{"compound": "Sb8Te3", "space_group": "C2/m", "system": "N_i^×, calculated in a cell of 33 atoms", "method": "DFT (LDA)", "density of states N(E) averaged over approximately EF ± 0.4 eV [states/eV per atom]": 0.256}
{"compound": "Nb4AlC3", "space_group": "P63/mmc", "system": "Li substituting for Nb (3-fold site), 12.5% Li", "method": "SCAN", "density of states N(E) averaged over approximately EF ± 0.4 eV [states/eV per atom]": 0.305}
{"compound": "Hf4ZrN4", "space_group": "I4/m", "system": "Ti substituting for Hf, 1 in 16", "method": "DFT-PBEsol", "density of states N(E) averaged over approximately EF ± 0.4 eV [states/eV per atom]": 0.382}
{"compound": "Sr2NiSi3", "space_group": "Pmm2", "system": "Cu_Ni, on 1 of 4 sublattice sites", "method": "r²SCAN+rVV10", "density of states N(E) averaged over approximately EF ± 0.4 eV [states/eV per atom]": 0.358}
{"compound": "TiAu4", "space_group": "C2/m", "system": "Li substituting for Ti, 1 in 6", "method": "hybrid DFT (HSE06)", "density of states N(E) averaged over approximately EF ± 0.4 eV [states/eV per atom]": 0.238}
{"compound": "LaZnGe", "space_group": "Cmcm", "method": "r²SCAN+SOC", "density of states N(E) averaged over approximately EF ± 0.4 eV [states/eV per atom]": 0.550}
{"compound": "ZrTe", "space_group": "P-6m2", "system": "Ca substituting for Zr, 1 in 18", "method": "r²SCAN+rVV10", "density of states N(E) averaged over approximately EF ± 0.4 eV [states/eV per atom]": 0.375}
{"compound": "Ti2Mo5", "space_group": "R-3m", "method": "hybrid DFT (HSE06)", "density of states N(E) averaged over approximately EF ± 0.4 eV [states/eV per atom]": 0.673}